Calculated properties

PET-MAD-S 1.6+D3(BJ) (machine-learned potential) predicts that BiTeCl (space group No. 186) (ε_biax = +2% in the (0001) plane) has a V/N of 33.3 Å³/atom.
LDA predicts that InSc₂BiN₄ (space group No. 123) (ε_biax = +2% in the (001) plane) has a near-Fermi-level density of states (DOS, window half-width ≈ 0.2 eV) of 0.125 states/eV per atom.